Calculated properties

* O-deficient site (V_O) with added N close to the a-HfO2/a-InGaZn4O7 interface, d_int = 2.7 Å (in a-InGaZn4O7, from interface #1): HISS (remark: one site in one model; shallow levels aren't counted; the passivant doesn't stay bonded at the defect; the defect moves or rebonds away from this site; includes a wider rearrangement of the stack; a more oxidized form may be more stable; its depth differs with its charge) equilibrium charge state for E_F = E_VBM of a-InGaZn4O7 5 e
* interstitial carbon near the interface between amorphous Al2O3 and the underlying amorphous InGaZn4O7, 0.1 Å into the amorphous Al2O3 from interface 2, bonded to 2 O + 1 Zn at charge +3, bonded to 1 Ga + 1 O + 1 Zn at charge 0: HISS (remark: one site in one model; shallow levels aren't counted; includes a wider rearrangement of the stack; a charge that is stable in HSE06 wasn't tried in r2SCAN; the defect moves or rebonds away from this site) equilibrium charge state for E_F = E_VBM of a-InGaZn4O7 3 e, charge state of lowest formation energy at the conduction band minimum of amorphous InGaZn4O7 2 e